First-principles data

tetragonal ordered Ta2Se0.5S0.5 (space group P4mm), 2D form, 2L
functional: PBE+D3(BJ)
cleaving energy: 1.14 J m⁻²

GaNbS2Se2 (space group Pm), sheet, 2 layers
functional: PBE+D3(BJ)
cleaving energy: 0.43 J m⁻²